Relaxed structures from a DFT study of Zr on Al's site near the interface of amorphous ZrO2 on amorphous Al2O3

They can include metastable forms and reference structures, such as a clean host or a free molecule. Learned potentials proposed many of the starting structures, and made any amorphous part.

A periodic cell (Al51O158Zr41, net moment 1 μB), relaxed in r2SCAN:
250
Lattice="11 0 0 0 11 0 0 0 23.5601" pbc="T T T"
O 0.693 4.511 0.126
Zr 0.002 6.557 0.141
Al 3.257 7.131 0.067
Zr 4.599 2.263 0.439
Zr 1.09 9.457 0.381
O 9.595 3.09 0.51
O 3.7 5.396 0.524
O 7.09 7.264 0.501
O 2.287 0.146 0.574
Zr 8.113 1.79 0.857
O 10.088 8.275 1.041
Zr 4.462 9.986 1.038
Zr 8.035 8.922 1.085
O 1.668 7.526 1.228
O 4.363 7.758 1.396
O 8.599 10.937 1.424
O 7.407 4.967 1.597
O 0.828 1.937 1.657
O 6.298 9.826 1.748
Zr 5.304 5.777 1.881
O 4.332 1.063 1.991
O 4.967 3.66 2.02
O 10.216 5.858 2.091
Zr 10.98 3.807 2.159
O 0.757 9.746 2.397
O 6.935 1.599 2.602
O 3.313 9.857 2.687
Zr 2.046 0.578 2.763
O 1.589 4.29 3.088
Zr 10.595 7.988 3.063
O 8.466 8.907 3.123
Zr 2.908 7.902 3.195
O 3.882 6.11 3.344
Zr 8.217 5.281 3.43
O 6.591 6.656 3.381
Zr 7.368 10.753 3.479
Zr 5.149 2.368 3.603
O 9.453 3.554 3.552
O 1.204 6.997 3.878
O 3.233 1.614 4.082
O 9.038 0.68 4.212
O 6.905 3.875 4.253
O 9.324 6.887 4.387
O 6.005 9.507 4.429
O 0.941 0.688 4.464
Zr 2.635 4.98 4.623
O 4.375 3.882 4.73
Zr 7.398 7.898 4.881
Zr 8.339 2.457 5.034
O 10.85 8.889 4.968
O 6.468 1.37 5.128
O 3.34 8.369 5.079
Zr 10.361 10.761 5.533
O 1.8 3.356 5.652
O 7.457 5.92 5.744
O 8.407 9.602 5.651
Zr 2.301 1.361 5.965
O 4.123 0.374 6.149
Zr 5.74 4.743 6.064
Zr 10.827 7.07 6.066
Zr 4.687 9.391 6.099
O 10.127 5.066 6.248
O 1.54 5.877 6.175
O 10.008 1.893 6.294
O 4.106 5.931 6.402
O 6.415 8.248 6.638
O 7.675 3.358 6.745
O 1.25 10.809 6.757
Zr 0.674 4.05 7.197
O 4.826 3.224 7.256
Zr 5.709 1.364 7.353
O 0.98 8.018 7.491
Zr 8.452 5.158 7.557
O 9.354 7.195 7.608
Zr 7.721 9.633 7.586
O 9.867 10.37 7.58
O 7.739 0.736 7.657
Zr 2.792 6.852 7.701
O 5.742 10.327 7.828
O 1.497 2.252 7.92
O 3.59 8.755 7.875
O 6.396 5.193 8.065
Zr 9.489 1.56 8.27
O 9.967 3.674 8.415
Zr 0.708 9.849 8.44
O 1.448 5.367 8.55
O 3.898 0.939 8.673
O 6.116 2.185 9.247
Zr 5.124 4.062 9.179
O 3.966 5.895 9.322
O 8.254 8.994 9.435
Zr 4.268 10.038 9.456
O 10.821 0.629 9.579
O 8.653 5.529 9.594
Zr 2.318 1.739 9.738
O 5.54 8.324 9.691
Zr 9.58 7.382 9.826
O 2.154 10.415 9.801
O 3.22 3.569 9.929
O 8.862 2.213 10.14
O 0.05 8.743 10.079
O 2.232 7.381 10.212
Zr 2.034 5.284 10.497
O 0.785 3.61 10.571
Zr 9.671 4.018 10.609
O 5.971 10.632 10.59
Zr 4.323 7.217 10.897
O 10.822 5.989 11.037
Zr 6.03 1.525 11.145
O 5.826 3.873 11.092
Zr 6.966 8.854 11.086
O 3.999 1.333 11.345
O 3.674 9.101 11.396
Zr 10.017 0.82 11.517
Zr 1.564 9.016 11.538
O 8.735 7.734 11.613
O 1.456 1.405 11.653
O 6.099 6.963 11.864
O 7.996 0.706 11.986
O 8.394 4.423 12.244
O 3.287 5.908 12.174
O 10.284 2.656 12.33
Al 1.004 3.058 12.3
O 10.927 10.152 12.325
Al 6.713 4.035 12.536
Al 2.918 1.194 12.785
Al 10.994 6.227 12.808
O 1.248 7.479 12.976
O 6.406 2.357 13.146
O 0.92 4.728 13.074
Zr 7.588 7.091 13.207
O 7.017 9.142 13.222
O 2.136 10.497 13.342
O 2.341 2.816 13.499
Al 8.056 1.397 13.64
O 9.517 6.156 13.789
Al 2.85 6.638 13.773
O 4.293 0.658 13.881
O 9.74 0.714 13.928
O 6.848 4.994 14.03
Al 0.333 10.717 14.051
O 3.541 8.257 14.202
Al 8.712 4.584 14.252
Al 3.543 10.053 14.408
O 8.634 2.852 14.545
Al 1.609 4.077 14.747
O 4.492 6.031 14.665
O 7.019 0.518 14.781
Al 5.533 1.524 14.765
Al 6.875 9.754 14.854
O 0.838 1.242 15.046
Al 10.241 2.148 15.075
O 2.037 5.827 15.203
O 6.745 7.422 15.195
Al 5.593 4.883 15.323
Al 4.88 7.689 15.294
O 10.82 3.929 15.36
O 10.847 9.699 15.418
O 5.308 3.144 15.5
O 5.184 9.568 15.466
O 8.249 9.295 15.887
O 2.946 10.744 15.929
O 8.477 5.241 16.03
O 2.367 3.189 16.139
Al 2.178 1.34 16.192
Al 8.202 7.514 16.297
O 9.958 7.173 16.484
Al 9.379 10.523 16.538
O 9.697 1.317 16.554
Al 10.265 5.257 16.6
O 5.177 0.986 16.716
Al 0.079 8.527 16.711
Al 2.279 6.279 16.956
O 4.315 7.493 16.959
O 5.938 5.012 17.118
Al 4.365 10.405 17.057
Al 5.513 2.616 17.229
O 1.645 7.954 17.325
O 0.745 5.529 17.5
O 7.259 2.9 17.554
Al 7.711 4.691 17.559
O 8.035 0.069 17.836
Al 8.546 1.736 17.785
O 7.356 7.303 17.823
O 10.357 9.77 17.832
O 2.52 1.552 17.905
Al 2.555 3.399 17.925
O 3.223 5.199 18.022
O 9.622 4.404 18.123
Al 5.611 7.796 18.1
O 5.617 9.575 18.172
O 3.065 10.121 18.373
O 4.435 3.192 18.55
Al 4.919 5.07 18.64
Al 2.196 8.704 18.841
Al 7.024 10.262 18.984
O 1.186 3.566 19.101
Al 0.185 5.069 19.194
O 7.658 5.162 19.288
Al 2.68 0.535 19.438
O 9.132 2.125 19.367
O 5.307 6.67 19.402
Al 10.709 10.418 19.443
Al 8.027 6.988 19.537
O 0.863 0.681 19.727
O 9.757 6.904 19.685
Al 8.847 3.897 19.828
O 7.688 8.874 19.801
O 0.731 9.033 19.816
O 1.164 6.282 20.105
O 3.072 7.961 20.152
O 6.694 0.493 20.276
O 2.757 2.039 20.442
Al 0.999 2.353 20.385
O 5.344 4.478 20.421
Al 3.986 3.249 20.563
Al 0.057 7.594 20.584
O 9.449 10.834 20.582
O 10.312 4.281 20.744
Al 8.263 1.338 20.754
O 3.732 10.67 20.762
Al 2.704 6.338 20.99
O 7.871 3.112 21.124
Al 5.692 6.102 21.206
O 7.254 6.958 21.226
O 2.977 4.546 21.317
Al 3.938 8.917 21.398
Al 5.258 0.323 21.451
Al 7.22 8.687 21.492
O 5.069 2.258 21.577
O 5.642 9.394 21.708
Al 6.377 3.475 21.886
O 4.298 6.972 21.948
O 0.416 2.408 22.083
O 0.064 8.093 22.29
Al 9.494 10.649 22.34
O 8.415 1.019 22.509
Al 10.315 3.852 22.557
O 6.322 5.082 22.624
O 1.916 6.349 22.619
O 8.396 9.306 22.621
O 9.368 5.494 22.936
O 3.08 8.936 23.035
Al 2.451 4.545 23.087
O 0.032 10.969 23.081
O 5.059 0.376 23.22
O 2.724 2.772 23.41
Al 1.232 1.525 23.488
O 6.553 2.703 23.529
Al 7.71 5.707 23.54

A periodic cell (Al51O158Zr41, charge -1), relaxed in r2SCAN:
250
Lattice="11 0 0 0 11 0 0 0 23.5601" pbc="T T T"
O 0.713 4.513 0.121
Zr 0.017 6.56 0.137
Al 3.27 7.133 0.071
Zr 4.633 2.269 0.431
Zr 1.109 9.461 0.384
O 9.619 3.093 0.508
O 3.717 5.402 0.525
O 7.099 7.272 0.477
O 2.31 0.144 0.571
Zr 8.138 1.782 0.831
O 10.109 8.282 1.035
Zr 4.484 9.987 1.04
Zr 8.047 8.929 1.085
O 1.68 7.528 1.238
O 4.38 7.762 1.397
O 8.633 10.929 1.384
O 7.43 4.98 1.578
O 0.859 1.941 1.655
O 6.316 9.831 1.758
Zr 5.331 5.78 1.873
O 4.335 1.068 1.982
O 4.997 3.663 2.003
O 10.233 5.858 2.085
Zr 0.01 3.81 2.155
O 0.776 9.766 2.394
O 6.943 1.586 2.537
O 3.336 9.855 2.695
Zr 2.084 0.588 2.766
O 1.627 4.311 3.061
Zr 10.619 8.01 3.056
O 8.498 8.912 3.111
Zr 2.946 7.906 3.224
Zr 8.252 5.287 3.41
O 3.921 6.118 3.353
O 6.627 6.674 3.355
O 9.488 3.566 3.549
Zr 7.397 10.774 3.499
Zr 5.197 2.357 3.59
O 1.231 7.014 3.898
O 9.104 0.706 4.143
O 3.297 1.586 4.101
O 6.931 3.869 4.213
O 9.361 6.896 4.372
O 6.02 9.505 4.429
O 0.981 0.715 4.458
Zr 2.668 4.967 4.621
O 4.404 3.873 4.71
Zr 7.436 7.912 4.852
O 6.539 1.329 5.034
Zr 8.373 2.45 5.021
O 10.873 8.909 4.957
O 3.383 8.367 5.114
Zr 10.397 10.802 5.517
O 1.798 3.359 5.612
O 8.425 9.675 5.587
O 7.486 5.926 5.694
Zr 2.353 1.376 5.98
Zr 5.786 4.721 6.033
Zr 10.903 7.08 6.034
Zr 4.739 9.394 6.132
O 4.163 0.372 6.222
O 10.187 5.062 6.221
O 1.597 5.867 6.18
O 10 1.851 6.304
O 4.143 5.894 6.428
O 6.477 8.257 6.619
O 7.69 3.399 6.69
O 1.295 10.818 6.742
O 4.835 3.19 7.218
Zr 0.732 4.061 7.206
O 1.072 8.046 7.447
Zr 5.7 1.348 7.52
Zr 8.491 5.174 7.481
O 9.427 7.207 7.537
Zr 7.77 9.676 7.537
O 7.729 0.772 7.646
O 9.901 10.378 7.583
Zr 2.834 6.858 7.723
O 1.616 2.288 7.876
O 5.778 10.289 7.885
O 6.415 5.185 8.02
O 3.72 8.704 7.955
Zr 9.519 1.508 8.324
O 9.995 3.658 8.395
Zr 0.754 9.867 8.434
O 1.486 5.393 8.567
O 3.943 0.945 8.791
Zr 5.067 4.088 9.093
O 6.158 2.316 9.316
O 8.244 8.914 9.302
O 4.06 5.957 9.366
O 0.079 0.75 9.484
O 8.679 5.572 9.491
Zr 4.321 10.029 9.544
Zr 2.195 1.724 9.794
O 3.161 3.59 9.802
Zr 9.543 7.423 9.754
O 2.189 10.4 9.832
O 0.071 8.72 10.023
O 5.78 8.482 10.105
O 9.039 2.185 10.227
O 2.312 7.387 10.214
Zr 9.688 4.085 10.517
Zr 2.113 5.294 10.526
O 0.812 3.606 10.608
O 5.906 10.896 10.57
Zr 4.47 7.277 10.932
O 10.805 6.013 11.013
O 5.431 3.856 11.147
Zr 7.48 9.705 11.134
Zr 5.75 1.747 11.298
Zr 9.987 0.702 11.443
O 3.751 1.421 11.404
O 8.595 7.824 11.545
Zr 1.571 8.983 11.534
O 3.67 9.111 11.455
O 1.216 1.44 11.794
O 8.088 4.44 11.86
O 7.91 0.595 12.047
O 6.099 6.412 12.018
O 3.363 5.953 12.164
Al 6.397 4.651 12.293
O 10.903 10.034 12.331
Al 0.911 3.164 12.371
O 10.146 3.298 12.55
Al 0.033 6.227 12.768
Al 2.758 1.203 12.879
O 1.25 7.492 12.985
O 1.121 4.868 13.073
Zr 7.621 7.075 13.127
O 6.344 2.288 13.187
O 7.083 9.094 13.171
O 2.101 10.481 13.356
Al 8.825 4.258 13.528
Al 7.988 1.391 13.645
O 2.264 2.833 13.551
O 9.461 6.004 13.582
O 9.8 0.848 13.747
Al 2.845 6.59 13.761
O 4.232 0.659 13.886
O 6.973 4.95 13.972
Al 0.308 10.733 14.005
O 3.542 8.21 14.2
Al 3.533 10.021 14.405
O 8.586 2.843 14.551
Al 5.535 1.5 14.736
O 4.565 5.963 14.654
O 7.018 0.435 14.789
Al 1.642 4.094 14.8
Al 6.882 9.652 14.863
O 0.824 1.225 15.067
Al 10.236 2.179 15.053
O 6.76 7.459 15.098
O 2.089 5.829 15.246
Al 5.732 4.837 15.282
Al 4.88 7.631 15.281
O 10.861 3.923 15.36
O 5.171 9.538 15.447
O 10.795 9.74 15.377
O 5.346 3.12 15.5
O 8.249 9.229 15.907
O 2.932 10.71 15.935
Al 2.17 1.315 16.204
O 2.398 3.168 16.16
O 8.411 5.467 16.19
Al 8.224 7.375 16.288
O 10.039 7.199 16.356
O 9.636 1.288 16.48
Al 10.218 5.263 16.549
Al 9.34 10.49 16.542
O 5.164 0.972 16.726
Al 0.103 8.559 16.652
Al 2.254 6.274 16.983
O 4.332 7.47 16.953
O 5.928 4.988 17.124
Al 4.362 10.391 17.051
Al 5.511 2.609 17.22
O 1.65 7.964 17.316
O 0.707 5.528 17.487
O 7.254 2.892 17.583
Al 7.696 4.693 17.587
O 8.038 0.056 17.844
Al 8.548 1.729 17.764
O 7.342 7.353 17.831
O 10.386 9.781 17.809
O 2.507 1.53 17.917
Al 2.563 3.378 17.938
O 9.626 4.342 18.112
O 3.195 5.201 18.059
Al 5.612 7.798 18.098
O 5.603 9.575 18.178
O 3.067 10.111 18.382
O 4.422 3.183 18.548
Al 4.903 5.071 18.624
Al 2.19 8.7 18.84
Al 7.019 10.249 18.98
O 1.189 3.553 19.1
Al 0.177 5.05 19.167
O 7.678 5.169 19.305
Al 2.683 0.523 19.448
O 9.158 2.088 19.35
O 5.301 6.667 19.4
Al 10.714 10.41 19.431
Al 8.024 6.998 19.526
O 0.868 0.666 19.745
O 9.754 6.907 19.662
Al 8.859 3.87 19.803
O 7.691 8.88 19.816
O 0.728 9.022 19.812
O 1.155 6.261 20.104
O 3.064 7.954 20.154
O 6.696 0.48 20.275
O 2.76 2.032 20.446
Al 1.001 2.345 20.385
O 5.349 4.47 20.408
Al 3.99 3.244 20.554
Al 0.053 7.581 20.572
O 9.458 10.811 20.576
Al 8.274 1.315 20.731
O 10.313 4.259 20.738
O 3.737 10.661 20.77
Al 2.7 6.33 20.982
O 7.864 3.086 21.079
Al 5.698 6.098 21.19
O 7.258 6.956 21.224
O 2.986 4.542 21.318
Al 3.945 8.904 21.399
Al 5.266 0.315 21.451
Al 7.225 8.682 21.501
O 5.071 2.252 21.572
O 5.646 9.387 21.718
Al 6.386 3.471 21.857
O 4.306 6.97 21.942
O 0.438 2.409 22.089
O 0.067 8.082 22.279
Al 9.513 10.64 22.335
O 8.444 1.02 22.487
Al 10.335 3.852 22.552
O 6.334 5.075 22.605
O 1.931 6.353 22.621
O 8.408 9.304 22.62
O 9.385 5.495 22.926
O 3.091 8.933 23.038
Al 2.47 4.546 23.088
O 0.056 10.964 23.069
O 5.087 0.375 23.222
O 2.751 2.774 23.412
Al 1.26 1.526 23.486
O 6.581 2.703 23.499
Al 7.721 5.715 23.513

A periodic cell (Al51O158Zr41, charge +1), relaxed in HSE06:
250
Lattice="11 0 0 0 11 0 0 0 23.5601" pbc="T T T"
Al 3.258 7.141 0.115
O 0.697 4.517 0.165
Zr -0.001 6.563 0.17
Zr 4.614 2.229 0.438
O 7.119 7.307 0.43
Zr 1.097 9.47 0.41
O 9.606 3.082 0.541
O 2.288 0.151 0.604
O 3.71 5.414 0.57
Zr 8.129 1.778 0.845
O 10.09 8.287 1.056
Zr 8.038 8.936 1.075
Zr 4.476 9.976 1.083
O 1.648 7.554 1.28
O 8.595 10.936 1.415
O 4.361 7.756 1.45
O 7.391 5.024 1.581
O 0.859 1.956 1.69
O 6.308 9.822 1.773
Zr 5.296 5.752 1.918
O 4.339 1.046 2.001
O 4.977 3.639 2.008
O 10.204 5.859 2.105
Zr 0.005 3.82 2.178
O 0.735 9.81 2.397
O 6.956 1.592 2.596
O 3.298 9.843 2.716
Zr 2.07 0.585 2.776
O 1.585 4.327 3.13
Zr 10.609 8.061 3.065
O 8.484 8.928 3.117
Zr 2.944 7.905 3.263
Zr 8.265 5.33 3.379
O 3.897 6.111 3.386
O 6.627 6.685 3.381
Zr 7.412 10.762 3.49
Zr 5.185 2.348 3.59
O 9.473 3.603 3.559
O 1.203 7.099 3.938
O 3.297 1.567 4.121
O 9.077 0.731 4.168
O 6.941 3.906 4.202
O 9.365 6.934 4.381
O 0.982 0.726 4.476
O 6.039 9.531 4.458
Zr 2.692 4.938 4.647
O 4.427 3.875 4.695
Zr 7.45 7.924 4.86
Zr 8.351 2.487 4.991
O 10.846 8.954 4.972
O 6.499 1.4 5.118
O 3.439 8.348 5.149
Zr 10.387 10.834 5.508
O 8.419 9.706 5.607
O 1.835 3.359 5.678
O 7.505 5.961 5.706
Zr 2.342 1.369 5.973
Zr 5.837 4.713 5.991
Zr 10.931 7.127 6.028
Zr 4.776 9.4 6.142
O 1.61 5.889 6.155
O 4.15 0.361 6.274
O 10.001 1.913 6.274
O 10.213 5.165 6.296
O 4.153 5.848 6.448
O 6.517 8.29 6.644
O 7.735 3.456 6.669
O 1.289 10.835 6.764
O 4.88 3.196 7.167
Zr 0.734 4.093 7.215
Zr 5.737 1.355 7.422
O 1.102 8.063 7.433
Zr 8.499 5.226 7.497
Zr 7.812 9.686 7.547
O 9.391 7.32 7.617
O 9.912 10.434 7.551
O 7.771 0.784 7.661
Zr 2.869 6.859 7.668
O 1.545 2.276 7.918
O 5.819 10.31 7.915
O 6.432 5.221 7.98
O 3.777 8.682 7.965
Zr 9.541 1.59 8.253
O 10.008 3.695 8.4
Zr 0.731 9.861 8.42
O 1.522 5.423 8.535
O 3.966 0.943 8.857
Zr 5.084 4.15 9.009
O 6.144 2.326 9.198
O 4.059 5.989 9.378
O 10.947 0.678 9.527
O 8.674 5.584 9.508
O 8.383 9.23 9.458
Zr 4.302 10.002 9.524
Zr 2.269 1.746 9.764
O 3.185 3.602 9.764
Zr 9.523 7.437 9.803
O 2.18 10.386 9.796
O 0.079 8.693 10.019
O 8.955 2.192 10.135
O 5.795 8.447 10.186
O 2.298 7.371 10.261
Zr 2.107 5.305 10.473
O 0.802 3.696 10.618
Zr 9.648 4.072 10.583
O 5.829 10.884 10.654
O 5.571 3.944 10.985
Zr 4.443 7.202 11.003
Zr 5.661 1.819 11.093
O 10.723 6.063 11.055
Zr 7.283 9.574 11.153
O 3.732 1.537 11.438
O 3.66 9.077 11.428
Zr 10.159 0.866 11.468
O 8.495 7.802 11.529
Zr 1.571 8.956 11.52
O 1.29 1.436 11.718
O 8.166 0.329 11.91
O 6.034 6.264 12.038
O 8.319 4.657 12.092
O 3.251 5.923 12.194
O 10.173 2.759 12.285
Al 0.901 3.143 12.343
Al 6.601 4.347 12.315
O 10.935 10.115 12.275
O 6.666 2.466 12.73
Al 10.928 6.247 12.823
Al 2.756 1.224 12.895
O 1.2 7.481 13
O 0.833 4.772 13.148
Zr 7.525 6.966 13.069
O 6.891 8.993 13.112
O 2.095 10.494 13.367
Al 8.034 1.425 13.461
O 2.206 2.842 13.553
O 9.769 0.763 13.826
O 9.401 6.179 13.785
Al 2.788 6.613 13.795
O 4.226 0.679 13.884
Al 0.287 10.685 14.028
O 6.852 4.9 14.051
O 3.528 8.22 14.203
Al 8.64 4.548 14.28
Al 3.511 10.026 14.406
O 8.61 2.818 14.5
O 6.955 0.469 14.559
O 4.465 5.969 14.691
Al 1.532 4.073 14.809
Al 6.853 9.677 14.758
Al 5.438 1.303 14.97
O 0.8 1.192 15.083
Al 10.195 2.113 15.062
O 6.754 7.411 15.073
O 1.997 5.811 15.24
Al 5.557 4.774 15.283
Al 4.875 7.634 15.276
O 5.32 3.02 15.449
O 10.762 3.903 15.398
O 5.178 9.569 15.417
O 10.795 9.668 15.396
O 8.213 9.273 15.821
O 2.955 10.731 15.946
O 8.445 5.237 16.044
Al 2.126 1.306 16.231
O 2.32 3.159 16.174
Al 8.187 7.46 16.23
O 9.619 1.262 16.51
O 9.945 7.153 16.462
Al 9.337 10.474 16.535
Al 10.223 5.232 16.634
Al 0.061 8.507 16.701
O 5.19 0.937 16.769
O 4.353 7.513 16.945
Al 2.212 6.24 16.986
O 5.888 4.897 17.094
Al 4.337 10.338 17.093
Al 5.503 2.631 17.233
O 1.626 7.929 17.335
O 0.692 5.51 17.542
O 7.248 2.857 17.556
Al 7.678 4.652 17.56
O 8.013 0.019 17.839
Al 8.524 1.688 17.786
O 7.349 7.264 17.774
O 10.351 9.757 17.819
O 2.499 1.517 17.93
Al 2.536 3.366 17.958
O 3.19 5.187 18.031
O 9.581 4.365 18.132
Al 5.628 7.78 18.099
O 5.606 9.554 18.184
O 3.038 10.086 18.396
O 4.403 3.17 18.539
Al 4.883 5.044 18.639
Al 2.166 8.669 18.868
Al 7.011 10.229 19.006
O 1.165 3.548 19.13
Al 0.149 5.05 19.239
O 7.62 5.13 19.279
O 9.12 2.083 19.359
O 5.303 6.645 19.385
Al 10.694 10.396 19.441
Al 2.665 0.507 19.467
Al 8.012 6.949 19.521
O 9.744 6.841 19.691
O 0.851 0.652 19.759
Al 8.816 3.857 19.819
O 7.667 8.822 19.794
O 0.688 8.994 19.815
O 1.14 6.248 20.159
O 3.039 7.941 20.187
O 6.683 0.459 20.293
Al 0.986 2.332 20.41
O 5.293 4.462 20.417
O 2.743 2.022 20.454
Al 3.952 3.243 20.614
Al 0.026 7.561 20.605
O 9.431 10.801 20.574
Al 8.25 1.308 20.749
O 10.272 4.232 20.76
O 3.72 10.646 20.779
Al 2.682 6.328 21.04
O 7.82 3.068 21.083
Al 5.677 6.08 21.197
O 7.248 6.923 21.218
O 2.955 4.539 21.372
Al 3.933 8.889 21.423
Al 5.249 0.282 21.466
Al 7.218 8.65 21.503
O 5.042 2.245 21.615
O 5.64 9.367 21.696
Al 6.366 3.448 21.895
O 4.292 6.958 21.96
O 0.436 2.413 22.118
O 0.048 8.062 22.306
Al 9.508 10.641 22.334
O 8.455 1.03 22.505
Al 10.322 3.849 22.586
O 6.324 5.059 22.606
O 8.388 9.318 22.617
O 1.919 6.356 22.68
O 9.382 5.49 22.955
Al 2.459 4.55 23.139
O 3.095 8.932 23.077
O 0.046 10.951 23.08
O 5.052 0.338 23.235
Al 1.245 1.537 23.519
O 6.56 2.674 23.532
O 2.747 2.777 23.451
Al 7.703 5.73 23.504
